Computed values

Si5Ge3 [P-43m], -1.2% biaxial strain in the (111) plane by GW (G0W0@PBE) => computed energy band gap 0.84 eV
MoSiC2 [#115] by vdW-DF-cx => computed energy band gap 0.00 eV